Simulation summary

## α-quartz SiO2, complex of substitutional carbon on the silicon site and an oxygen vacancy, total magnetic moment 0 μB for q = -2 and 1 μB for q = -3, metastable configuration at q = -2
HISS results
remark: it has rearranged away from the named sites; an unsure charge correction; such values missed their lab check
Franck–Condon energy E_FC in final charge state -2, from the ground-state geometry of initial charge state -3: 2.78 eV

## 4H-SiC [P63mc], complex of substitutional fluorine on the carbon site and substitutional vanadium on the silicon site, 4H polytype, charge +3, spin 1/2, on the quasi-cubic site of C and the quasi-cubic site of Si, about C1 symmetry, nucleus: C with 3 Si at 1.86 to 1.87 Å and 1 V at 1.96 Å, 1.96 Å from the atom with the most spin
HSE06 results
¹³C hyperfine tensor eigenvalue with the smallest absolute value: -6.69 MHz
intermediate-magnitude principal value of the ¹³C hyperfine tensor: -16.6 MHz
largest-magnitude principal value of the ¹³C hyperfine tensor: -18.6 MHz
core-polarization contribution to the ¹³C isotropic hyperfine coupling constant: -0.53 MHz